Computed values

compound, space group, system, method, remark, isotropic component of the tin-119 hyperfine tensor [MHz], anisotropic ¹¹⁹Sn hyperfine coupling constant b (A∥ = a + 2b) [MHz]
rutile SnO2, P42/mnm, "Ru on Sn's site, charge 0, spin 1, about D2h symmetry, nucleus: Sn with 6 O at 2.06 to 2.07 Å, 3.7 Å from the atom with the most spin, mean of 4 alike", DD-PBE0 on HSE06 geometries, the isotropic part lacks core polarization, 14.2, 0.45